Calculated properties

Within HSE06 hybrid DFT, the (110) surface of Ta3NbMo2 (P4/mmm) (4.5 Å film) is found to have a calculated E_g of 0.00 eV.
MnPtNi4 (P2/m) was studied in HSE06 hybrid DFT, where its calculated E_g equals 0.00 eV.
Within HSE06 hybrid DFT, a V8Cr(101) slab (I4/mmm) (11.1 Å slab) is found to have a calculated E_g of 0.00 eV.
Within r2SCAN meta-GGA, YScN2 (Pmmm) is found to have a calculated E_g of 0.45 eV.
a VMoRu(100) slab (P4/nmm) (7.5 Å slab) was studied in HSEsol, where its calculated E_g equals 0.00 eV.
Mn2TiS4 (C2/m) was studied in optB86b-vdW, where its calculated E_g equals 0.00 eV.
A 2D slab of WSTe (R3m) (2-layer) was studied in HISS, where its calculated E_g equals 1.18 eV.
Within HISS, the (110) surface of HfPdCu (I4mm) (14.3 Å film) is found to have a calculated E_g of 0.00 eV.
Within r2SCAN meta-GGA, Mn5Fe7Co2Ge2 (Pm) is found to have a calculated E_g of 0.00 eV.
Within DFT (PBEsol), the (100) surface of YPtAg2 (I4/mmm) (6.0 Å film) is found to have a calculated E_g of 0.00 eV.
Within DFT-LDA, ScTlGeCl6 (P312) is found to have a calculated E_g of 3.00 eV.
Within HSE06 hybrid DFT, a zeta-V4C3(11-20) slab (7.2 Å slab) is found to have a calculated E_g of 0.00 eV.
PtPdNi2 (R3m) was studied in PBEsol+DMFT, where its calculated E_g equals 0.00 eV.
Within HSE06 hybrid DFT, a PdTe5(100) slab (P2/m) (5.1 Å slab) is found to have a calculated E_g of 0.20 eV.
a SrLa2S2F4(100) slab (I4/mmm) (8.0 Å slab) was studied in DFT (PBEsol), where its calculated E_g equals 2.36 eV.
Within HSE06 hybrid DFT, the (100) surface of YCo2AlC (Cmcm) (5.7 Å film) is found to have a calculated E_g of 0.00 eV.